Ni3TiO5 [P1] by r2SCAN+U -> net magnetic moment μ 0.00 μB/atom
Cu2NiWS6 [P21] by r2SCAN+rVV10 -> ΔHf -0.45 eV atom⁻¹
BaIn2ZrSe6 [C2/c] by r2SCAN -> V/N 30.6 Å³ per atom
Nb7O8 [Cmmm], element: Li by the filling of voids (a learned potential's choice of filling) -> moles of Li atoms taken up per mole of host formula units 2
NiInO3 [Cmcm] by r2SCAN+U -> largest atomic magnetic moment 1.12 μ_B, magnetization 0.00 T, magnitude of the spin polarisation of the Fermi-level density of states 0.00 %, energy of the lowest non-ferromagnetic order relative to the ferromagnetic state -33 meV per magnetic atom
TaV2Be16C10 [P4/mmm] by r2SCAN -> largest atomic magnetic moment 1.25 μ_B, magnetization 0.00 T, magnitude of the spin polarisation of the Fermi-level density of states 0.00 %, energy of the lowest non-ferromagnetic order relative to the ferromagnetic state -156.4 meV per magnetic atom
Mn2Rh3O7(OH) [P2_1/m] by r2SCAN -> V/N 10.1 Å³ per atom
LuFe2SiC [Cmcm] by r2SCAN -> net magnetic moment μ 0.00 μB/atom
MoAuAsS [P3m1] by r2SCAN+rVV10 -> V/N 18.3 Å³ per atom
MgIn2GeN4 [I-42m] by r2SCAN -> V/N 13.6 Å³ per atom
La2SbO5 [P-1] by r2SCAN+rVV10 -> crystal density 6.17 g/cm3, energy above the convex hull of competing phases 84 meV/atom, cohesive energy (E_coh) 6.16 eV atom⁻¹
Fe5Ni5Si6 [Amm2] by r2SCAN -> shear modulus of elasticity 79 GPa, elastic modulus (E) 209 GPa